Calculated properties

According to r2SCAN, V3CoBe3B2 (space group P-62m) has a mass density of 5.23 g/cm³, an energy above the convex hull of competing phases of 154 meV per atom, a cohesive energy per atom of 5.13 eV atom⁻¹ and a density of states at the Fermi energy of 0.48 per eV per atom.
According to r2SCAN, LiNi6O7 (space group R-3) has a bulk elastic modulus of 196 GPa.